When RhCu₃Al₆ intermetallic (P3m1, No. 156) is calculated with AM05, the volume per atom is 14.7 Å^3/atom.